Calculated properties

* MnPd12Sn3 in No. 123: r²SCAN Fermi-level density of states g(EF) in the presence of SOC 0.50 per eV per atom
* La5Bi3 in P63/mcm: r²SCAN+rVV10 Fermi-level density of states g(EF) in the presence of SOC 0.73 per eV per atom
* PdPu2N2 in No. 139: r²SCAN Fermi-level density of states g(EF) in the presence of SOC 0.26 per eV per atom
* Ir3Zn5 in No. 139: r²SCAN Fermi-level density of states g(EF) in the presence of SOC 0.26 per eV per atom, cohesive energy with SOC 3.52 eV per atom